DFT results

Cd<sub>2</sub>AgCuBa<sub>2</sub>S<sub>5</sub> (space group Cm), ε<sub>biax</sub> = +2.25% in the (001) plane, all other strains zero by r²SCANh+SOC → calculated energy gap 1.8 eV
InKSTe (space group Cc) by HSE06 → calculated energy gap 2.5 eV